## rhombohedral Ba3NiO4 (R-3)
r2SCAN+U shifted to the HSE06 gap results
direct-transition absorption onset at α = 1 × 10⁴ cm⁻¹: 3.68 eV
calculated energy difference ΔE (absorption onset minus band gap): 0.09 eV
direct-transition absorption onset at α = 10 × 10⁴ cm⁻¹: 3.89 eV
direct contribution to the absorption coefficient at 589 nm: 0.00 per μm
ideal solar cell efficiency η (thickness L = 0.5 μm, direct absorption): 0.7 %

## orthorhombic CeBr3 (cerous bromide) (Cmcm)
r2SCAN+rVV10 shifted to the HSE06 gap results
direct-transition absorption onset at α = 1 × 10⁴ cm⁻¹: 4.75 eV
calculated energy difference ΔE (absorption onset minus band gap): 1.01 eV
direct-transition absorption onset at α = 10 × 10⁴ cm⁻¹: 5.77 eV
direct contribution to the absorption coefficient at 589 nm: 0.00 per μm
ideal solar cell efficiency η (thickness L = 0.5 μm, direct absorption): 0.0 %

## monoclinic CaCuPtO4 (C2/c)
r2SCAN shifted to the HSE06 gap results
direct-transition absorption onset at α = 1 × 10⁴ cm⁻¹: 3.20 eV
calculated energy difference ΔE (absorption onset minus band gap): 0.16 eV
direct-transition absorption onset at α = 10 × 10⁴ cm⁻¹: 3.32 eV
direct contribution to the absorption coefficient at 589 nm: 0.00 per μm
ideal solar cell efficiency η (thickness L = 0.5 μm, direct absorption): 2.7 %

## Cu(O2)F2 (C2/m)
r2SCAN+rVV10 shifted to the HSE06 gap results
direct-transition absorption onset at α = 1 × 10⁴ cm⁻¹: 3.84 eV
calculated energy difference ΔE (absorption onset minus band gap): 0.04 eV
direct-transition absorption onset at α = 10 × 10⁴ cm⁻¹: 4.38 eV
direct contribution to the absorption coefficient at 589 nm: 0.00 per μm
ideal solar cell efficiency η (thickness L = 0.5 μm, direct absorption): 0.2 %